PBEsol gives PtNi₇Ba₄P₁₂ in P-1 a ΔE_mix vs. P21/c BaPt₂P₃ and P21/c BaNi₂P₃ of 1.631 meV/atom.